Formula, Symmetry, Case, Functional, Result
Br4CsCuLi, "P-1, triclinic", -, r2SCAN+rVV10, magnetic moment per atom 0.0 μB/atom
AgCu2PSe4, I-42m, As on Se's site, DFT-HSE06, acceptor ionization energy (−1/0) 0.58 eV; E_c − ε(−1/0) 0.67 eV